free-standing (011) slab of monoclinic (P21/c) Hf₀.₅Zr₀.₅O₂ with 8 cation layers, Hf and Zr in alternate planes, with 3 NH3 taken up on each face per 38 Å² cell; r2SCAN on r2SCAN+rVV10 geometries (remark: not checked against measurements; sensitive to the arrangement of H); magnitude of the difference between its faces' vacuum levels: 0.07 eV